Task: estimate the PBEsol result for C at the coincidence boundary between Ir (111) and Ti (0001) (1 solute per 1.02 nm², 16:13 surface unit cell match, twist angle 13.9°, Ti strain 2.7% and 2.7%) (remark: not checked against measurements; an idealized interface, with no sites tried inside the Ti; the interface's composition is only metastable; a lower structure may exist).
Answer: E_seg,min (from a bulk Ir interstitial site, negative if bound) -2.41 eV